Computed values

Task: estimate the r²SCAN0 result for Al6N5P (P31m).
Answer: calculated VBM–CBM gap 5.46 eV

Q: What does HSE06+D3 give for Se5S3 (P1) (at 4 GPa) (remark: without LO-TO splitting)?
A: The highest phonon wavenumber at q = 0 (without LO–TO splitting) is 434 cm-1.

Task: estimate the r²SCAN+D3(BJ) result for ordered Ta0.5Nb1.5Se (P4mm).
Answer: N(E) within ~0.4 eV of E_F 0.533 states/eV per atom

Q: What does GW (G₀W₀@PBE) give for Cd2AsP3 (C2)?
A: The calculated VBM–CBM gap is 1.05 eV.